Calculated properties

With HISS, we obtain for a V_O–F pair near the Al2O3/Al0.25Ga0.75N(0001) heterointerface (amorphous Al2O3 on Al0.25Ga0.75N(000-1) (N face), interface no. 2, 1.1 Å from the interface into the Al2O3) (remark: one site in one model; a nearby site is lower; a lower state of another sort isn't counted; a lower structure may be missing; not checked against measurements) a binding energy (BE) relative to gas-phase atomic F (E_F − E_VBM = 0 in Al0.25Ga0.75N, positive means bound) of 5.05 eV.
Calculations on N on O's site with added F near the interface of amorphous SiO2 on amorphous InGaZnO4 (3.0 Å into the amorphous InGaZnO4 from interface 1) with HISS (remark: one site in one model; includes a wider rearrangement of the stack; its depth differs with its charge; not checked against measurements) yield an energy released on binding a free F atom, with the defect in charge state +1 both before and after of 3.30 eV.
Calculations on an O vacancy with added F near the interface of amorphous HfO2 on amorphous Al2O3 (0.9 Å into the amorphous Al2O3 from interface 1) with HSE06 (remark: one site in one model; a lower structure may be missing; not checked against measurements) yield a binding energy of F relative to a free F atom (positive if bound), Fermi level at the VBM of amorphous HfO2 of 3.41 eV and a F binding energy with E_F at midgap of a-HfO2 (free-atom reference, positive = bound) of 6.19 eV.
With HISS, we obtain for oxygen vacancy with incorporated fluorine near the interface between amorphous ZrO2 and the amorphous SiO2 beneath it (0.3 Å into the a-ZrO2 from interface 1) (remark: one site in one model; a lower structure may be missing; not checked against measurements) a binding energy of F relative to a free F atom (positive if bound), Fermi level at the VBM of amorphous ZrO2 of 2.48 eV and a F binding energy with E_F at midgap of a-ZrO2 (free-atom reference, positive = bound) of 5.41 eV.
With r²SCAN, we obtain for the oxygen vacancy with an added fluorine atom near the interface of orthorhombic Hf0.5Zr0.5O2(100) deposited on amorphous SiO2 (at a depth of 1.8 Å in orthorhombic Hf0.5Zr0.5O2, measured from interface 1) (remark: one site in one model; the defect moves or rebonds away from this site; not checked against measurements) a binding energy (positive if bound) relative to a free F atom (Fermi level at the VBM of orthorhombic Hf0.5Zr0.5O2) of 2.07 eV and a binding energy (positive if bound) relative to a free F atom (Fermi level at mid-gap of orthorhombic Hf0.5Zr0.5O2) of 4.29 eV.
With HISS, we obtain for an N dangling bond back-bonded to two Si with F added, near the interface of Si3N4 with the polar faces of GaN (amorphous Si3N4 on GaN(000-1) (N face), interface no. 2, 1.8 Å from the interface into the Si3N4) (remark: one site in one model; the site was built around H, so may be tight; a lower structure may be missing; a nearby site is lower; a lower state of another sort isn't counted; not checked against measurements) an energy released on binding a free F atom, with the defect in charge state 0 both before and after of 2.15 eV.
Calculations on an O dangling bond (backed by one Si) with added F near the interface of SiO2 on Si(001) (4.0 Å into the amorphous SiO2 from interface 1) with HSE06 (remark: one site in one model; the site was built around H, so may be tight; a lower structure may be missing; the passivant doesn't stay bonded at the defect; the defect moves or rebonds away from this site; not checked against measurements) yield an energy released on binding a free F atom, with the defect in charge state -1 both before and after of 1.84 eV, an E_b vs. free F atom (E_F = E_V of Si, positive if bound) of 1.84 eV, a dissociation energy to release a free F atom with the Fermi level at midgap of Si (positive if bound) of 1.86 eV and a binding energy E_b with respect to a free F atom (E_F at the Si CBM, E_b > 0 if bound) of 2.42 eV.
With r²SCAN, we obtain for a Si dangling bond (backed by two Si and one Ge) with added F near the interface of nitrided SiO2 on Si0.75Ge0.25(110) strained to Si (0.7 angstroms inside the Si0.75Ge0.25 from interface 1) (remark: one site in one model; the site was built around H, so may be tight; a lower structure may be missing; not checked against measurements) an energy released on binding a free F atom, with the defect in charge state 0 both before and after of 5.73 eV, a binding energy (BE) relative to gas-phase atomic F (E_F − E_VBM = 0 in Si0.75Ge0.25, positive means bound) of 5.73 eV, an energy released on binding a free F atom with the Fermi level in the middle of the Si0.75Ge0.25 band gap of 5.73 eV and a binding energy relative to an isolated F atom with the Fermi level at the conduction band minimum of Si0.75Ge0.25 (positive = bound) of 5.63 eV.